Simulation summary

HSE06 predicts that KZrNO5 (space group C2/c) has a theoretical band gap of 4.5 eV.

HSE06 predicts that Al4Ga2N5P (space group P3m1) has a theoretical band gap of 0.0 eV.

HSE06 gives AgPdO2 (space group Pmmm) a theoretical band gap of 0.0 eV.

SCAN+rVV10 gives AlBN2 (space group P3m1) (+2.25% shear, axes [11-20] and [1-100]) a theoretical band gap of 4.8 eV.

PBE0-1/3 predicts that NiMg2O3 (space group Immm) ([100] axis strained uniaxially by -0.5%) has a theoretical band gap of 7.2 eV.

HSE06 predicts that YMgPt2Sb2 (space group P-4m2) has a theoretical band gap of 0.0 eV.

HSE06 predicts that Sn2Pb3S5 (space group Immm) has a theoretical band gap of 0.3 eV.

HSE06 gives cubic perovskite MoBaO3 (space group Pm-3m) (ε_biax = +3.6% in the (001) plane, all other strains zero) a theoretical band gap of 0.0 eV.

HSE06 gives ZrHf3Y4As4 (space group C2/m) a theoretical band gap of 0.0 eV.

HISS predicts that SnNa2GeI6 (space group R3) (remark: doubtful: this method may have relaxed the cell to another structure than the given one) has a theoretical band gap of 2.8 eV.

evGW0@PBEsol gives Ca3SbBr3 (space group Pm-3m) a theoretical band gap of 3.6 eV.

HSE06 gives ordered Ga0.5Al0.5N (space group P-4m2) (at 5 gigapascals) a theoretical band gap of 4.3 eV.

WC predicts that KMg4SbBi2 (space group P4/mmm) (+2.4% uniaxial deformation along [001], cell otherwise fixed) has a theoretical band gap of 0.7 eV.

r2SCAN+D3(BJ) gives rhombohedral indium monoselenide (at 1.5 gigapascals) a theoretical band gap of 0.8 eV. Experiment gives InSe (rhombohedral, R3m) at ambient pressure a band gap of 1.32 eV (indirect).

M05-2X gives BiAsTe3 (space group Cm) a theoretical band gap of 2.5 eV.

HSEsol gives Pb4SrBaAs4 (space group P2/m) (remark: doubtful: the gap is so narrow that the bands may be crossed or inverted) a theoretical band gap of 0.1 eV.

GAM predicts that AlAuNb (space group P-6m2) has a theoretical band gap of 0.0 eV.

HSE06 gives CaLiP (space group P4/nmm) a theoretical band gap of 1.8 eV.

PBEsol+D3(BJ) predicts that ZnBeTe2 (space group R3m) (+2.4% biaxial strain parallel to (0001)) has a theoretical band gap of 1.8 eV.

HSE06 gives Y2N (space group P-3m1) a theoretical band gap of 0.0 eV.

r2SCAN predicts that SrCs2Se2O8 (space group R-3m) has a theoretical band gap of 4.9 eV.

PBEsol gives Ba3SiSe4O (space group R3m) a theoretical band gap of 2.5 eV.

r2SCAN gives Hg4MgSTe4 (space group I-4m2) (at 6 gigapascals) a theoretical band gap of 0.4 eV.

TASK predicts that SnZnSc2O6 (space group R3) has a theoretical band gap of 4.7 eV.